We ran DFT-r2SCAN on tetragonal Sr$_2$NiPt$_4$Si$_3$ (strontium nickel platinum silicide) (P$\bar{4}$m2, no. 115) and found that its nearest neighbours (Pt–Si) is 2.42 Å, its nearest neighbours (Ni–Pt) is 2.49 Å and its nearest neighbours (Sr–Ni) is 3.22 Å.
When orthorhombic intermetallic ScHfGa$_2$ (Amm2, no. 38) is calculated with DFT-r2SCAN, the nearest neighbours (Ga–Ga) is 2.53 Å, the nearest neighbours (Sc–Ga) is 2.78 Å and the nearest neighbours (Hf–Ga) is 2.81 Å.
When monoclinic C$_4$H$_{10}$N$_2$O (P2$_1$/c, no. 14) is calculated with r2SCAN+rVV10, the nearest neighbours (H–N) is 1.01 Å, the nearest neighbours (C–H) is 1.09 Å and the nearest neighbours (C–O) is 1.26 Å.
We ran DFT-r2SCAN on Y3Ag2In9 (Immm) and found that its nearest neighbours (In–In) is 2.82 Å, its nearest neighbours (Ag–In) is 2.88 Å, its nearest neighbours (Y–Ag) is 3.28 Å and its nearest neighbours (Y–In) is 3.32 Å.
When tetragonal intermetallic CaRh$_2$In$_2$ (P4/mbm, no. 127) is calculated with DFT-r2SCAN, the nearest neighbours (Rh–In) is 2.75 Å and the nearest neighbours (Ca–Rh) is 2.96 Å.
When Mg2TaNbN4 (P2/m) is calculated with DFT-r2SCAN, the nearest neighbours (Ta–N) is 2.15 Å, the nearest neighbours (Nb–N) is 2.18 Å and the nearest neighbours (Mg–N) is 2.19 Å.
When tetragonal intermetallic Ca$_2$MgAg$_2$ (P4/mbm, no. 127) is calculated with DFT-r2SCAN, the nearest neighbours (Ag–Ag) is 2.83 Å, the nearest neighbours (Ca–Ag) is 3.05 Å and the nearest neighbours (Mg–Ag) is 3.09 Å.
We ran r2SCAN+rVV10 on monoclinic K$_2$GeTe$_4$ (P2$_1$/c, no. 14) and found that its nearest neighbours (Ge–Te) is 2.51 Å and its nearest neighbours (K–Te) is 3.56 Å.
We ran DFT-r2SCAN on Ba8In3Ga2 (Cmmm) and found that its nearest neighbours (Ba–Ga) is 3.54 Å and its nearest neighbours (Ba–In) is 3.63 Å.
We ran DFT-r2SCAN on cubic intermetallic Ba$_2$Sr$_6$RhPd (Fm$\bar{3}$m, no. 225) and found that its nearest neighbours (Sr–Rh) is 3.00 Å, its nearest neighbours (Sr–Pd) is 3.10 Å and its nearest neighbours (Ba–Sr) is 4.32 Å.
When tetragonal Ta$_5$Ga$_2$Si (tantalum gallium silicide) (I4/mcm, no. 140) is calculated with DFT-r2SCAN, the nearest neighbours (Ga–Ga) is 2.47 Å, the nearest neighbours (Ta–Ga) is 2.59 Å and the nearest neighbours (Ta–Si) is 2.72 Å.
We ran DFT-r2SCAN on tetragonal intermetallic CrCoIr$_6$ (P4/mmm, no. 123) and found that its nearest neighbours (Co–Ir) is 2.68 Å, its nearest neighbours (Ir–Ir) is 2.68 Å and its nearest neighbours (Cr–Ir) is 2.69 Å.
When triclinic YAl$_6$Si$_{18}$O$_2$N$_{30}$ (P1, no. 1) is calculated with DFT-r2SCAN, the nearest neighbours (Si–N) is 1.64 Å, the nearest neighbours (Si–O) is 1.76 Å, the nearest neighbours (Al–N) is 1.78 Å, the nearest neighbours (Al–O) is 1.81 Å and the nearest neighbours (Y–N) is 2.30 Å.
We ran DFT-r2SCAN on orthorhombic intermetallic MoNi$_6$Rh (Fmmm, no. 69) and found that its nearest neighbours (Ni–Ni) is 2.44 Å, its nearest neighbours (Mo–Ni) is 2.51 Å and its nearest neighbours (Ni–Rh) is 2.54 Å.
We ran DFT-r2SCAN on orthorhombic intermetallic La$_2$Cu$_2$Ga (Immm, no. 71) and found that its nearest neighbours (Cu–Ga) is 2.59 Å and its nearest neighbours (La–Cu) is 3.12 Å.
When monoclinic CsRbAuSb (cesium rubidium gold antimonide) (P2$_1$/m, no. 11) is calculated with r2SCAN+rVV10, the nearest neighbours (Au–Sb) is 2.65 Å, the nearest neighbours (Rb–Au) is 3.63 Å and the nearest neighbours (Cs–Au) is 3.68 Å.
When PdPtAuBi (F-43m) is calculated with DFT-r2SCAN, the nearest neighbours (Pd–Au) is 2.88 Å, the nearest neighbours (Pd–Bi) is 2.88 Å and the nearest neighbours (Pt–Au) is 2.88 Å.
We ran DFT-r2SCAN on monoclinic Zr$_6$Al$_2$S (zirconium aluminum sulfide) (P2$_1$/c, no. 14) and found that its nearest neighbours (Zr–S) is 2.52 Å and its nearest neighbours (Zr–Al) is 2.81 Å.
When hexagonal intermetallic CaPt$_2$Au$_3$ (P6/mmm, no. 191) is calculated with DFT-r2SCAN, the nearest neighbours (Au–Au) is 2.74 Å, the nearest neighbours (Pt–Au) is 2.76 Å and the nearest neighbours (Ca–Pt) is 3.16 Å.
When triclinic Mo$_2$AlSi$_3$ (molybdenum aluminum silicide) (P1, no. 1) is calculated with DFT-r2SCAN, the nearest neighbours (Mo–Si) is 2.49 Å, the nearest neighbours (Si–Si) is 2.53 Å and the nearest neighbours (Al–Si) is 2.54 Å.
When orthorhombic Rh$_7$Sn$_3$B$_2$ (rhodium tin boride) (Cmmm, no. 65) is calculated with DFT-r2SCAN, the nearest neighbours (Rh–B) is 2.03 Å and the nearest neighbours (Rh–Sn) is 2.76 Å.
We ran DFT-r2SCAN on rhombohedral intermetallic Mg$_3$Rh$_4$Sn (R$\bar{3}$m, no. 166) and found that its nearest neighbours (Mg–Rh) is 2.66 Å and its nearest neighbours (Rh–Sn) is 2.67 Å.
We ran r2SCAN+rVV10 on monoclinic C$_{14}$H$_{10}$Au$_2$CuN$_6$ (P2$_1$/c, no. 14) and found that its nearest neighbours (C–H) is 1.08 Å, its nearest neighbours (C–N) is 1.16 Å, its nearest neighbours (Au–C) is 1.97 Å and its nearest neighbours (Cu–N) is 1.97 Å.
When HfCrCo4 (F-43m) is calculated with DFT-r2SCAN, the nearest neighbours (Co–Co) is 2.39 Å, the nearest neighbours (Cr–Co) is 2.81 Å and the nearest neighbours (Hf–Co) is 2.81 Å.
We ran DFT-r2SCAN on tetragonal intermetallic Y$_2$NiGa (P4/mmm, no. 123) and found that its nearest neighbours (Y–Ni) is 2.94 Å and its nearest neighbours (Y–Ga) is 3.09 Å.
When monoclinic Na$_3$Li$_2$NpO$_6$ (sodium lithium neptunium oxide) (C2/m, no. 12) is calculated with DFT-r2SCAN, the nearest neighbours (Np–O) is 2.00 Å, the nearest neighbours (Li–O) is 2.18 Å and the nearest neighbours (Na–O) is 2.33 Å.
When BaCaCu2Si2 (P-3m1) is calculated with DFT-r2SCAN, the nearest neighbours (Cu–Si) is 2.37 Å, the nearest neighbours (Ca–Cu) is 3.14 Å and the nearest neighbours (Ba–Si) is 3.45 Å.
We ran DFT-r2SCAN on cubic intermetallic HfNiIrIn (F$\bar{4}$3m, no. 216) and found that its nearest neighbours (Hf–Ir) is 2.76 Å, its nearest neighbours (Hf–Ni) is 2.76 Å and its nearest neighbours (Ni–In) is 2.76 Å.
When orthorhombic Zr$_3$TlS (zirconium thallium sulfide) (Cmcm, no. 63) is calculated with DFT-r2SCAN, the nearest neighbours (Zr–S) is 2.47 Å and the nearest neighbours (Zr–Tl) is 2.99 Å.
When monoclinic intermetallic Ta$_3$W (P2/m, no. 10) is calculated with DFT-r2SCAN, the nearest neighbours (Ta–W) is 2.80 Å.
When CmF3 (P63/mmc) is calculated with DFT-r2SCAN, the nearest neighbours (Cm–F) is 2.35 Å.
When trigonal SrZnIO$_6$ (P312, no. 149) is calculated with DFT-r2SCAN, the nearest neighbours (I–O) is 1.88 Å, the nearest neighbours (Zn–O) is 2.04 Å and the nearest neighbours (Sr–O) is 2.53 Å.